DFT results

Task: estimate the r²SCAN result for Ca₂InAlO₅ [Cmc2₁, orthorhombic].
Answer: distance to the next valence band 0.07 eV

Q: What does r2SCAN+rVV10 give for Tl₂HgBr₄ [C2/m, monoclinic]?
A: The distance to the next valence band is 0.15 eV.

Q: What does r²SCAN give for Na₂Ge₂S₅ [Cmcm, orthorhombic]?
A: The distance to the next valence band is 0.00 eV.

Task: estimate the r²SCAN result for AgAuS₃ [P2₁/c, monoclinic].
Answer: distance to the next valence band 0.00 eV